First-principles data

According to r²SCAN+rVV10, Rb$_2$TcI$_5$Br (I4mm) has a Rb-site V$_{zz}$ of 0.32 ×10²¹ V/m², a rubidium electric field gradient (EFG) asymmetry parameter of 0.45, an abs(C$_Q$) for Rb of 1.03 MHz, a highest zero-field quadrupole resonance frequency of the Rb nuclei of 0.532 MHz, a Tc-site V$_{zz}$ of -1.44 ×10²¹ V/m² and a technetium electric field gradient (EFG) asymmetry parameter of 0.13. According to r²SCAN+rVV10, BaTe$_2$F$_{10}$ (C2/c) has a shear elastic modulus of 16.2 GPa, a tensile modulus of 42.0 GPa, a ν of 0.30, a density of 5.05 g/cc, a bulk modulus of elasticity of 34.1 GPa and an elastic anisotropy (universal index) of 1.2. At the r²SCAN+rVV10 level, GeBr$_2$F$_{10}$ (P2$_1$/c) shows a shear elastic modulus of 9.1 GPa, a tensile modulus of 23.8 GPa, a ν of 0.31, a density of 3.80 g/cc, a bulk modulus of elasticity of 20.4 GPa and an elastic anisotropy (universal index) of 2.2. In the lab, GeBr2F10 (monoclinic) shows a density of 3.46 g/cm³ (single crystal, X-ray density, single-crystal X-ray diffraction). According to r²SCAN+rVV10, tin(II) hydroxychloride (C2/m) has a ΔH$_f$ of -1.22 eV per atom. According to r²SCAN+rVV10, Ba$_2$MgThSe$_5$ (Cmc2$_1$) has a mean atomic volume of 30.0 Å³ per atom. According to r²SCAN, pyrite-type rhodium disulfide has a rhodium 4d occupation number per atom of 8.0, a DOS-weighted average of E − E$_F$ over occupied Rh 4d states of -3.61 eV, a sulfur 3p occupation number per atom of 4.1 and a DOS-weighted average of E − E$_F$ over occupied S 3p states of -5.90 eV. At the r²SCAN+rVV10 level, ordered Rb$_{2.5}$Na$_{0.5}$As (P6$_3$/mmc) shows an electron effective mass m$_n$* (density of states) of 0.15 m_e, an effective density of states in the conduction band at 300 K of 1.4e+18 cm^-3, a splitting between the lowest and second-lowest conduction bands of 0.76 eV, a hole eff. mass of 3.8 m_e, a hole DOS mass m$_{dh}$ of 8.3 m_e and a N$_V$ (300 K) of 5.9e+20 cm^-3. At the r²SCAN level, SrInSi (C2/m) shows an ε″ (interband, 0.5 eV) of 42, an ε″ (interband, 0.75 eV) of 25, an ε″ (interband, 1 eV) of 19, an ε″ (interband, 1.25 eV) of 16, an ε″ (interband, 1.5 eV) of 14 and an ε″ (interband, 2 eV) of 12. At the HSE06 level, Rb$_3$Mg$_2$PaO$_6$ (C2/m) shows a calculated E$_{gap}$ of 5.04 eV. According to r²SCAN, Ag$_2$BiS$_3$ (P$\bar{1}$) has an Ag-4d N(E$_F$) per eV per Ag atom of 0.28, a Bi-6s N(E$_F$) per eV per Bi atom of 0.054, a Bi-6p N(E$_F$) per eV per Bi atom of 0.083 and a S-3p N(E$_F$) per eV per S atom of 0.55. According to r²SCAN+rVV10, Rb$_2$PbSnBi$_2$ (P3m1) has a conduction-band effective mass of 0.35 m_e. At the r²SCAN level, Sr$_2$Pd$_3$AuSb$_4$ (P$\bar{4}$m2) shows an absorption cross section per particle volume (C$_{abs}$/V) for a small sphere immersed in water, 400 to 700 nm of 26 μm²/μm³ and an absorption cross section per particle volume (C$_{abs}$/V) for a small sphere immersed in water, 700 to 1350 nm of 6.9 μm²/μm³.